Computed values

compound	symmetry	case	method	remark	ω_max(Γ) [cm⁻¹]
AlGaN₂	R3̄m, no. 166	in the ScGaN₂ lattice	r2SCAN	without LO-TO splitting	574
KLiTaNbO6	R3	-	MACE-MPA-0 (machine-learned potential)	without LO-TO splitting	886